Calculations on the reaction H(g) + H* → H2(g) (abstraction by a radical) at a surface Si atom on H-covered Si(001)-2×1, strained by +1.5% in its plane (2.44 nm² simulation cell) with r2SCAN+rVV10 (remark: this method missed its lab check on barriers; no saddle was found) yield an activation barrier (from the start of the path) of 0.00 eV.

With rev-vdW-DF2//r2SCAN+rVV10, we obtain for the reaction SiMe2(C2H4CF3)(NMe2) → SiMe2(C2H4CF3)* + NMe2* (SiMe2(C2H4CF3)(NMe2) = (dimethylamino)dimethyl(3,3,3-trifluoropropyl)silane) on clean Cu(111) (0.88 nm² periodic slab model) (remark: r2SCAN+rVV10 missed its lab check on barriers; crowded by its periodic images) an activation barrier (from the adsorbed state) of 1.80 eV and a transition-state energy (relative to the separated reactants) of 1.02 eV.

With r2SCAN+rVV10, we obtain for the reaction C6H6N* + H2O → aniline + OH* at a full inhibitor layer of aniline (bound by aniline + OH* → C6H6N* + H2O; 4.5 per nm²) on amorphous Al2O3 film surface with an areal OH density of 7.2/nm² (1.11 nm² periodic slab model) (remark: this method missed its lab check on layers' densities and losses; a higher saddle may lie on the way; one patch of a glass that a learned potential made; the slab has a lower form) an activation barrier (from the adsorbed state) of 1.34 eV and a transition-state energy (relative to the separated reactants) of 0.33 eV.

Calculations on the reaction GaCl3(g) → GaCl2* + Cl* (dissociative adsorption; GaCl2 goes to the N rest atom and Cl to the Ga adatom) at an adatom and the nearest rest atom (bare Ga and bare N) on clean GaN(000-1)-2×2 with Ga adatoms (1.05 nm² cell) with HSE06-D3(BJ)//r2SCAN+rVV10 (remark: r2SCAN+rVV10 missed its lab check on barriers) yield an activation barrier (from the adsorbed state) of 0.42 eV, a transition-state energy (relative to the separated reactants) of -4.40 eV and a reverse barrier of 0.68 eV.